monoclinic Hf3SSe5 (Cm) | r2SCAN+D3(BJ) | directionally averaged hole effective mass (harmonic mean): 0.282 mₑ